Within r2SCAN meta-GGA, substitutional Sn on the As site in a sheet of Co2AsTe2 (1 in 7) is found to have a ΔE_sub of 0.65 eV.

Within MACE-MPA-0 (machine-learned potential), substitutional Ti on the Bi site in tetragonal Cu2BiInSe4 [I-42m] (1 in 4) is found to have a ΔE_sub of -1.75 eV.

Substitutional Gd on the La site (site 1 of 2) in tetragonal CaLa5S8 [I-4] (1 in 10) was studied in HSE06 hybrid DFT (remark: doubtful: the cells may be in different spin or electronic states, so their differences needn't come from the stated change), where its ΔE_sub equals 0.39 eV.

Substitutional S on the Br site in monoclinic PtBr2I2 [C2/m] (1 in 10) was studied in rVV10, where its ΔE_sub equals 1.62 eV.

Within N12, substitutional B on the C site in monoclinic SnC2O4 [C2/c] (1 in 12) (remark: doubtful: it includes the strain energy of another functional's geometry) is found to have a ΔE_sub of -0.58 eV.

Substitutional Hf on the Sc site in tetragonal Sc4TiAl3 [P4/mmm] (1 in 16) was studied in DFT (PBEsol), where its ΔE_sub equals 0.17 eV.

Within rev-vdW-DF2, substitutional Cd on the Ga site in orthorhombic Sr5Au2Ga [Fmmm] (1 in 4) (remark: doubtful: it includes the strain energy of another functional's geometry) is found to have a ΔE_sub of 0.08 eV.

Within SevenNet-0 (machine-learned potential), substitutional Sb on the Sn site (site 2 of 3) in trigonal Sn3Ge3Se5Te [P3m1] (1 in 9) is found to have a ΔE_sub of 0.58 eV.

Substitutional Mn on the Mg site (site 2 of 3) in orthorhombic Mg5Sb [Cmmm] (1 in 30) was studied in r2SCAN meta-GGA, where its ΔE_sub equals 0.24 eV.

Within SevenNet-0 (machine-learned potential), Cr substituting for Pt in B20 PtAl [P213] (1 in 32) is found to have a ΔE_sub of 1.43 eV.

Substitutional P on the Te site (site 3 of 3) in trigonal ZrMoSeTe3 [P3m1] (1 in 12) was studied in PET-OMat-S (machine-learned potential) (remark: doubtful: it includes the strain energy of another functional's geometry), where its ΔE_sub equals 0.90 eV.

Within DFT (PBEsol), substitutional Ag on the Pd site (site 3 of 5) in tetragonal Pd12Au3Bi [P4/mmm] (1 in 24) is found to have a ΔE_sub of -0.08 eV.

Sn substituting for In in Ca2Zn2In [P4/mbm] (1 in 6) was studied in DFT-LDA (remark: doubtful: it includes the strain energy of another functional's geometry), where its ΔE_sub equals -0.23 eV.

Substitutional Br on the Te site (next to 4 Cd) in trigonal MgCd5S4Te2 [P3m1] (1 in 8) was studied in PET-OMat-S (machine-learned potential), where its ΔE_sub equals -0.62 eV.

Within BEEF-vdW, substitutional Br on the Te site (site 3 of 3) in trigonal Mg4Zn4S5Te3 [P3m1] (1 in 9) (remark: doubtful: it includes the strain energy of another functional's geometry) is found to have a ΔE_sub of -0.20 eV.

Within DFT (PBEsol), substitutional Pt on the Co site in tetragonal CoNi2Ga3 [P4/mmm] (1 in 4) is found to have a ΔE_sub of -0.18 eV.

Within PET-OMat-S (machine-learned potential), substitutional Bi on the Hf site in triclinic SnHfSe3 [P-1] (1 in 6) (remark: doubtful: it includes the strain energy of another functional's geometry) is found to have a ΔE_sub of 2.65 eV.

In substituting for Au (next to 6 Al and 4 Au) in Au3Al2 [Pnma] (1 in 24) was studied in DFT-LDA (remark: doubtful: it includes the strain energy of another functional's geometry), where its ΔE_sub equals 1.41 eV.

Within HSE06 hybrid DFT, substitutional In on the Cd site in orthorhombic Fr2CdTe2 [Ibam] (1 in 6) is found to have a ΔE_sub of 0.96 eV.

Within DFT-LDA, Pb substituting for In (site 2 of 3) in In3Ga4AlN8 [R3m] (1 in 9) (remark: doubtful: it includes the strain energy of another functional's geometry) is found to have a ΔE_sub of 2.24 eV.

Within rVV10, Br substituting for Se (site 3 of 4) in GeSb4Se7 [P-3m1] (1 in 28) is found to have a ΔE_sub of -0.11 eV.

Within HSE06 hybrid DFT, substitutional W on the Nb site in monoclinic NbVSb4 [Cm] (1 in 6) is found to have a ΔE_sub of 1.69 eV.

Within r²SCAN+rVV10, substitutional In on the Ga site in tetragonal Mg2Ir5GaB2 [P4/mbm] (1 in 4) is found to have a ΔE_sub of 1.37 eV.

Substitutional Pb on the In site in hexagonal ScZrIn [P63/mmc] (1 in 12) was studied in r²SCAN+SOC, where its ΔE_sub equals -0.12 eV.